When BaTa2O6 (P-31m) (+0.8% biaxial strain in the (0001) plane) is calculated with DFT (r2SCAN), the lattice strain perpendicular to the (0001) planes is -0.842 %.
We ran DFT (r2SCAN) on HfV2Rh9 (P-3m1) (+0.8% (0001) biaxial strain) and found that its lattice strain perpendicular to the (0001) planes is -0.422 %.
When CsCdTlCl6 (P312) (+1.5% (0001) biaxial strain) is calculated with DFT (r2SCAN), the lattice strain perpendicular to the (0001) planes is -2.052 %.